DFT results

[r2SCAN+rVV10] hydrogenated amorphous silicon carbonitride (a-SiCN:H, 39 at.% H, Si36N22C28H54 cell), one HF molecule, at one cell's lowest site, centred 1.76 Å from the nearest atom of the undisturbed glass, closest contact H to N 1.41 Å, at rest (remark: the glass is a bond-switching model; for the intact gas, which may also react with the glass): harmonic wavenumber ν̃ of the highest-frequency guest mode in a rigid glass matrix = 1580 cm^-1, ω_harm of the guest (2nd highest mode, fixed host) = 1210 cm^-1, harmonic vibrational frequency of the guest's 3rd highest mode with the glass atoms frozen = 1180 cm^-1, 4th highest harmonic frequency from the guest-only partial Hessian = 330 cm^-1, 5th highest harmonic frequency from the guest-only partial Hessian = 150 cm^-1, 6th highest harmonic frequency from the guest-only partial Hessian = 110 cm^-1
[rev-vdW-DF2] cubic CoSi2 (Fm-3m), (331)-oriented surface, outer planes as cut: Si/Co/Si/Si at depths of 0.0/0.3/0.6/1.2 Å (remark: not checked against measurements): surface energy per unit area = 1.8 J m-2
[PBEsol] (100)-oriented TiO2/ZrO2 superlattice in the rutile structure, 3 and 1 cation planes in turn, stress-free, space group P2, the ideal rutile cell's axes (remark: the same calculation in r2SCAN+rVV10 missed its lab check; the cell is polar, so this may be a frozen ferroelectric's response; undoped rutile TiO2 comes out much too soft): frequency of the soft mode polarized along a = 156 cm^-1, frequency of the soft mode polarized along b = 156 cm^-1, c-axis soft-mode frequency = 222 cm^-1, ratio of the soft-mode dielectric strength to the ionic permittivity along a = 0.27, ratio of the soft-mode dielectric strength to the ionic permittivity along b = 0.36, soft-mode fraction of the ionic dielectric tensor component ε_ion,cc = 0.60
[harmonic transition-state theory on rev-vdW-DF2] AlH(CH3)Cl* → AlHCl* + CH3* on Al/Rh-terminated RhAl(110) (remark: this method missed its lab check on barriers; a bond is so stretched that an adsorbate may be little more than its pieces): lg(k_rev/s⁻¹) at 300 °C, site-normalised, unit coverages = 8.8
[RPBE//rev-vdW-DF2] rhombohedral VI3 (R-3) (remark: open d shells are described poorly without a U; only collinear orders in a small cell were searched): net magnetisation per formula unit = 2 μB, largest site-resolved magnetic moment = 2.09 μB
[r2SCAN+rVV10] Ni-doped monoclinic ZrO2 (P21/c) with Ni on 3.12% of cation sites and charge-compensating vacancies on 1.56% of O sites, stress-free, one quasi-random Zr31NiO63 cell (remark: not checked against measurements): energy relative to the polar orthorhombic Pca2_1 phase = -29.2 meV per formula unit
[rev-vdW-DF2//PBE0-D3(BJ)] gas-phase reaction SiH2(CH3)2 → SiHCH3 + CH4 (remark: not checked against measurements): ΔH_rxn at 298 K = 213.7 kJ mol⁻¹
[HSE06//r2SCAN+rVV10] (0001) surface of β-Si3N4 at initial F and NH coverages of 6.0 and 6.0 nm⁻², respectively, after substitution of 3 F for each of 2.7 N atoms per nm², removal of one surface atom as SiF4(g), 1.50 nm² cell (remark: not checked against measurements; a rebuilt layer, which a real surface needn't reach; an upper bound; this coverage is unstable against its neighbours, or a lower structure was missed): removal energy of the most easily removed site found, with surface species providing any ligands = 2.20 eV
[HSE06] monoclinic (P21/c) Hf0.5Zr0.5O2 with Bi on 12.5% of the cation sites and compensating vacancies on 3.12% of the O sites, stress-free, one quasi-random Hf14Zr14Bi4O62 cell (remark: not checked against measurements): ⟨ε_∞⟩ = 4.51
[HSE06] O vacancy near the amorphous Al2O3/amorphous In3GaZn2O8 interface, 0.4 Å into the amorphous In3GaZn2O8 from interface 1 (remark: one site in one model; one charge is only metastable; a lower structure may be missing; this method missed its lab check): defect level (+2/+1) above E_V of a-In3GaZn2O8 = 3.99 eV
[PBEsol] Ir_4/RuO2(110) (clean surface), unreacted with the surface (remark: the same calculation in r2SCAN+rVV10 missed its lab check; the slab's magnetism may be an artefact): energy of the heaped or upright form less the flat-lying form = 0.84 eV
[r2SCAN+rVV10] slab model of the monoclinic Hf0.5Zr0.5O2 (001) surface (P21/c, free-standing, 6 cation layers), Hf and Zr in alternate planes, with 2 × (O added as a peroxide) on each face per 27 Å² cell (remark: not checked against measurements): expansion (+) or contraction (−) of the 1–2 cation layer spacing relative to bulk (numbering starts at the face with the higher vacuum level) = 1.3 %, expansion (+) or contraction (−) of the 2–3 cation layer spacing relative to bulk (numbering starts at the face with the higher vacuum level) = 1.2 %, expansion (+) or contraction (−) of the 3–4 cation layer spacing relative to bulk (numbering starts at the face with the higher vacuum level) = 1.1 %, expansion (+) or contraction (−) of the 4–5 cation layer spacing relative to bulk (numbering starts at the face with the higher vacuum level) = 1.3 %, expansion (+) or contraction (−) of the 5–6 cation layer spacing relative to bulk (numbering starts at the face with the higher vacuum level) = 0.9 %
[PBE0-D3(BJ)] gas-phase reaction TaHF4 → TaF4 + H: r(Ta-H), leaving ligand, reactant geometry = 1.739 angstrom, Wiberg-Mayer bond order to the leaving group (total) = 0.87, inverse compliance constant of the breaking bond = 226 N/m, q_Bader(leaving ligand) in the reactant = -0.38 e, bond snapping energy (electronic, unrelaxed fragments) = 319 kJ mol⁻¹
[B2GP-PLYP-D3(BJ)//ωB97X-D3(BJ)] gaseous ScCl3(NH3), name: amminetrichloroscandium (remark: not checked against measurements): VIE = 10.84 eV, adiabatic ionisation potential (AIP) = 10.20 eV, vertical EA = 0.28 eV, adiabatic electron affinity (AEA) = 0.54 eV, vertical detachment energy of the anion = 1.33 eV
[PBEsol (partly with r2SCAN force constants) + T-matrix and Boltzmann transport] AlAs, F_As center, charge +2, F relaxed off the site, no free-carrier scattering, 1e20 defects/cm³ (remark: the same calculation in r2SCAN missed its lab check on dopants that give free carriers; the defect's scattering is probably a little low): κ_L at 200 K = 28.3 W/m-K, κ_L at 400 K = 17.7 W/m-K, κ_L at 600 K = 13.3 W/m-K
[optB88-vdW//rev-vdW-DF2] MoCp(NO) adsorbed on Mo(321) (remark: the same calculation in rev-vdW-DF2 missed its lab check; some starts fell apart, so it may be short-lived): reaction energy of formation from solid molybdenum and the gases CH4, NH3, H2O and H2 = 4.37 eV
[LDA] rutile TiO2 with 2 N for O and 1 O vacancy in 16 formula units, lowest arrangement found, stress-free, space group Cm, the ideal rutile cell's axes a ≤ b (remark: not checked against measurements; the cell is polar, so this may be a frozen ferroelectric's response; undoped rutile TiO2 comes out much too soft; includes local shifts around the defects): ionic dipole moment per unit volume from formal charges = 7.3 μC cm⁻²
[HSE06-D3(BJ)//r2SCAN+rVV10 with a ωB97M-V cluster correction] (2×1)-reconstructed Si(100) surface with each dimer atom capped by a single F, etch step (*Ge)2(*SiF)SiF + HF(g) → (*Ge)(*SiF)SiF2 + *GeH (HF breaking the Si-Ge back bond; Ge in place of two of the site's Si neighbours), 1.18 nm² cell (remark: r2SCAN+rVV10 missed its lab check on barriers): forward barrier from the adsorbed state = 1.60 eV, transition-state energy minus the sum of the isolated reactant energies = 1.26 eV, E_a (reverse) = 1.87 eV
[r2SCAN + a Boltzmann size-effect model] Al (Fm-3m), (111) top surface, current in that plane and perpendicular to [10-1], single crystal with fully diffuse surfaces: ρ_film (5 nm, 295 K) = 6.97 micro-ohm cm, ρ_film (10 nm, 295 K) = 4.66 micro-ohm cm, ρ_film (20 nm, 295 K) = 3.41 micro-ohm cm
[rev-vdW-DF2] adsorbate layer of Al(CH3) on Al3Ta(110) with Al termination, 1.4 nm² cell (remark: not checked against measurements): ΔE_f per adsorbate at 0.7 nm^-2 vs. Al(s), CH4(g), H2(g), mean = 0.64 eV, ΔE_f per adsorbate at 5.7 nm^-2 vs. Al(s), CH4(g), H2(g), mean = 0.21 eV, ΔE_f per adsorbate at 8.6 nm^-2 vs. Al(s), CH4(g), H2(g), mean = 0.20 eV, ΔE_f per adsorbate at 9.3 nm^-2 vs. Al(s), CH4(g), H2(g), mean = 0.28 eV, ΔE_f per adsorbate at 10.0 nm^-2 vs. Al(s), CH4(g), H2(g), mean = 0.38 eV, ΔE_f per adsorbate at 11.5 nm^-2 vs. Al(s), CH4(g), H2(g), mean = 0.59 eV
[ωB97M-V/SMD//B3LYP-D4] third transition state in the aqueous cleavage of the In-O bond of [In(OH)3-OSi(OH)3]⁻ (a cluster model of a silicate of In) by H3PO4, 3 further explicit waters, etchant at 1 mol/L, a path on which the metal first binds the new group; at this point: In-O breaks: Wiberg bond order between the central In and the leaving O = 0.06, IAO net charge q(In) of the central atom = 1.58 e, IAO atomic charge on the departing O atom = -0.92 e
[transition-state theory on RPBE//r2SCAN+rVV10] (2×1) phase of H-covered Ge(001), reaction Si (second layer) + Ge (top layer) → Si (top layer) + Ge (second layer) (direct exchange between the top two layers; the two bonded atoms swap places directly, with no adatom or vacancy to help), 2.56 nm² cell (remark: not checked against measurements): base-10 logarithm of the barrier-crossing rate constant in s⁻¹ at 300 °C = -8.0, base-10 logarithm of the barrier-crossing rate constant in s⁻¹ at 400 °C = -4.7, base-10 logarithm of the barrier-crossing rate constant in s⁻¹ at 500 °C = -2.2
[LAK] interstitial B in a metal/insulator/metal stack of amorphous Al2O3 between Mo(110) electrodes, with 6.2 more O per nm², 1.2 Å from the electrode's outer plane at interface 1, 8.9×10¹³ per cm² (remark: one site in one model): defect-induced gain in Bader electrons of the electrode = 0.20, atoms-in-molecules (AIM) net charge on the boron atom = 0.29 e
[harmonic transition-state theory on optB88-vdW//rev-vdW-DF2] splitting of surface-bound SiO into adsorbed oxygen and silicon atoms on Ir(211) (remark: the same calculation in rev-vdW-DF2 missed its lab check on barriers; the saddle has no imaginary mode on a rigid slab): log10 of the forward rate constant in s⁻¹ at 200 °C = -0.4, log10 of the forward rate constant in s⁻¹ at 300 °C = 1.9, log10 of the forward rate constant in s⁻¹ at 400 °C = 3.6, lg(k_rev/s⁻¹) at 300 °C, site-normalised, unit coverages = 2.1, log10 of the reactive sticking coefficient at 300 °C = 0.0